Q: What does PBE0-D3(BJ)//ωB97X-D3(BJ) give for the gas-phase dissociative electron attachment e⁻ + SnCl2(OtBu) → SnCl(OtBu) + Cl⁻ (remark: not checked against measurements)?
A: The thermochemical reaction threshold ΔE(0 K) is -1.58 eV.

Q: What does CCSD(T)//ωB97X-D3(BJ) give for the gas-phase ion-pair formation e⁻ + PCl2(NCO) → PCl2⁺ + NCO⁻ + e⁻ (remark: not checked against measurements)?
A: The thermochemical reaction threshold ΔE(0 K) is 8.58 eV.